3R-AgO2Sc was studied in DFT-r2SCAN, where its ε_∞ (r2SCAN) equals 5.38.
Within DFT-r2SCAN, tetragonal CaGeLi2O4 in I-42m is found to have an ε_∞ (r2SCAN) of 3.12.
Within DFT-r2SCAN, tetragonal AuBr3Cs perovskite is found to have an ε_∞ (r2SCAN) of 12.11.
rhombohedral Br6RaTh in R-3 was studied in DFT-r2SCAN, where its ε_∞ (r2SCAN) equals 3.73.
trigonal SSeZr in P3m1 was studied in DFT-r2SCAN, where its ε_∞ (r2SCAN) equals 9.50.
monoclinic NaHSO4·H2O in Cc was studied in DFT-r2SCAN, where its ε_∞ (r2SCAN) equals 2.17.
rhombohedral Ba3Ge2O4Te3 in R3m was studied in DFT-r2SCAN, where its ε_∞ (r2SCAN) equals 4.87.
Within DFT-r2SCAN, triclinic BNaO6Si2 in P1 is found to have an ε_∞ (r2SCAN) of 2.38.
tetragonal Br4Cs2I2Ti in I4/mmm was studied in DFT-r2SCAN, where its ε_∞ (r2SCAN) equals 4.25.
Within DFT-r2SCAN, triclinic BiNbO4 is found to have an ε_∞ (r2SCAN) of 5.74.
KSiBO4 in P63 was studied in DFT-r2SCAN, where its ε_∞ (r2SCAN) equals 2.55.
monoclinic CLi2O3 was studied in DFT-r2SCAN, where its ε_∞ (r2SCAN) equals 2.31.
cubic HNTh in F-43m was studied in DFT-r2SCAN, where its ε_∞ (r2SCAN) equals 7.10.
Within DFT-r2SCAN, cubic Hf3N4 in I-43d is found to have an ε_∞ (r2SCAN) of 10.09.
Within DFT-r2SCAN, triclinic C3Li5NaO9 in P1 is found to have an ε_∞ (r2SCAN) of 2.32.
thiogallate-type Al2CdS4 was studied in DFT-r2SCAN, where its ε_∞ (r2SCAN) equals 4.67.
BaCa2(O2)3 in P63/mcm was studied in DFT-r2SCAN, where its ε_∞ (r2SCAN) equals 3.05.
Within DFT-r2SCAN, tetragonal BLiO4Si in I-4 is found to have an ε_∞ (r2SCAN) of 2.60.
SrS2 in I4/mcm was studied in DFT-r2SCAN, where its ε_∞ (r2SCAN) equals 5.00.
Within DFT-r2SCAN, Tl3NbS4 in I-43m is found to have an ε_∞ (r2SCAN) of 6.72.
rhombohedral AlLu3O6 in R3 was studied in DFT-r2SCAN, where its ε_∞ (r2SCAN) equals 3.90.
SbOCl5 in R3 was studied in DFT-r2SCAN, where its ε_∞ (r2SCAN) equals 3.30.
Within DFT-r2SCAN, NaAlS2 in I-42d is found to have an ε_∞ (r2SCAN) of 3.76.
Ba3Lu4O9 in R3 was studied in DFT-r2SCAN, where its ε_∞ (r2SCAN) equals 4.02.
Within DFT-r2SCAN, tetragonal F5LiTe in P4/n is found to have an ε_∞ (r2SCAN) of 2.31.
Within DFT-r2SCAN, orthorhombic Cd2Lu7Na7O16 in P222 is found to have an ε_∞ (r2SCAN) of 3.74.
perovskite BiInO3 in Pna2_1 was studied in DFT-r2SCAN, where its ε_∞ (r2SCAN) equals 5.44.
cubic Cs3S4Ta in P2_13 was studied in DFT-r2SCAN, where its ε_∞ (r2SCAN) equals 3.47.
Lu3TaO7 in C2221 was studied in DFT-r2SCAN, where its ε_∞ (r2SCAN) equals 4.29.
Within DFT-r2SCAN, orthorhombic BeCaO2 in Pna2_1 is found to have an ε_∞ (r2SCAN) of 3.24.
Within DFT-r2SCAN, monoclinic Cs3F5LiNa in Cm is found to have an ε_∞ (r2SCAN) of 2.20.
YMgScSe4 in Imma was studied in DFT-r2SCAN, where its ε_∞ (r2SCAN) equals 6.08.